Q: What does r²SCAN give for AsNb₅ (Cmmm)?
A: The ρ_calc is 8.581 g/cm3, the average nearest-neighbor distance ⟨dNN⟩ is 2.803 Å, the a is 4.459 Å, the b-axis length is 13.58 Å, the unit cell dimension c is 3.448 Å and the average of the 14 shortest interatomic distances from the As site is 3.001 Å.

Q: What does SCAN give for Ag₂AlGaO₄ (P2/m) (remark: doubtful: it includes the strain energy of another functional's geometry)?
A: The formation energy from the elements is -1.8 eV per atom.

Task: estimate the HSE06 result for CdCu₂Se₂SiTe₂ (C2) (-2% uniaxial strain along [001]).
Answer: volume per atom 25 Å³/atom

Q: What does LDA give for Ni₂Si₂TiW (P2₁/m) (at 7.5 GPa)?
A: The mean density of states in a window of roughly ±0.4 eV centred on EF is 0.613 states/eV per atom.